Calculated properties

Crystal; Space group; Case; Method; Result
gallium(III) nitride; P63mc, No. 186; wurtzite, uniaxial tension along [2-1-13], all other stress components relaxed; r2SCAN; "shortest Ga–N bond length at peak stress among bonds present in the unstrained crystal 1.93 Å; d_max(Ga–N) at peak stress over pairs that are neighbors at zero strain 2.20 Å"
gaseous Ga(NEtMe)3⁻; -; doublet, anion of: tris(ethylmethylamido)gallium; ωB97X-D3(BJ); "shortest central atom–ligand distance d(Ga–N) 1.925 Å; maximum centre-to-ligand Ga–N distance 1.949 Å; minimum bond angle θ(N–Ga–N) 106 deg; ∠(N–Ga–N)_max 109 deg"